monoclinic SnCdO3 (space group P21/m, no. 11); PBEsol; CBM effective mass 0.19 mₑ
rhombohedral GeBi2S4 (space group R-3m, no. 166); rVV10; CBM effective mass 0.22 mₑ
InSbS4 (space group P2/m); r2SCAN-L; CBM effective mass 0.57 mₑ
SiAsS (space group P-1), sheet, 4 layers; HLE17 (remark: doubtful: the cell may not be fully relaxed); CBM effective mass 0.47 mₑ